Within r2SCAN meta-GGA, scandium on the tantalum site (ScTa) (site 2 of 3) in Al2C4Ta5Ti (P-3m1, #164) (1 in every 20 substituted) is found to have an electronic density of states near the Fermi level (within about 0.4 eV) of 0.279 states/eV per atom.